Simulation summary

At the HSE06 level, Mg2Zn3S5 (Imm2) shows a longest distance from S to its first shell of neighbours of 2.445 Å. At the r²SCAN level, In2WO6 (C2/m) (on the lattice of Bi2WO6) shows a mean electron effective mass of 0.27 electron masses. At the PET-OMAD-S (machine-learned potential) level, TaRh (Pmma) shows a formation energy of -0.47 eV per atom. According to r2SCAN+rVV10+SOC, Pd3In2Sn3 (R-3m) (at 20 GPa) has a density of states within about 0.2 eV of the Fermi level of 0.330 states/eV per atom. According to SevenNet-l3i5 (machine-learned potential), CeTeF (P4/nmm) (remark: without LO-TO splitting) has a highest zone-center phonon frequency of 229 cm⁻¹. According to MACE-MPA-0 (machine-learned potential), Zr6IrCo (I4/mmm) has a formation energy of -0.28 eV per atom. According to PET-OMat-S (machine-learned potential), LiBa2CuSb2 (P-6m2) has a bulk modulus of 37 GPa. At the PBEsol level, TiV15 (Pm-3m) (remark: without LO-TO splitting) shows a highest zone-center phonon frequency of 265 cm⁻¹.